DFT results

BaZn2O3 (space group Cmc21, no. 36) by hybrid DFT (HSE06) -> formation energy per atom -1.9 eV atom⁻¹
CaZnFe2Ti4O12 (space group Immm, no. 71) by r2SCAN+U -> theoretical smallest direct band-gap energy Eg,dir 1.56 eV
Li4GeO4 (space group Cmcm, no. 63) by r2SCAN, Reuss's bound at 300 K -> r2SCAN-calculated K_Reuss at room temperature 82.8 GPa
V7Pt (space group Im-3m, no. 229) by DFT (r2SCAN) -> total magnetic moment per atom 0.0 μB per atom